Simulation summary

## MoRuAl4 (Cmmm), (100) slab, 9.0 Å film
DFT-LDA results
workfunction: 4.6 eV

## CaAuAl2 (Cmcm), (001) surface, 3.5 Å film
DFT (PBEsol) results
workfunction: 3.9 eV